Simulation summary

We ran GGA-PBEsol on grain boundary diffusion of Mg along the Σ5 (310)[001] symmetric tilt grain boundary in fcc Al (remark: the same calculation in r2SCAN missed its lab check) and found that its energy penalty for substitutional occupancy by Mg relative to its most stable state there is 0.00 eV, its ΔE(Mg_Al–V_Al) vs. the lowest-energy Mg configuration there is 0.61 eV and its ΔE of the Mg interstitial or interstitialcy vs. the most stable Mg configuration there is 0.37 eV.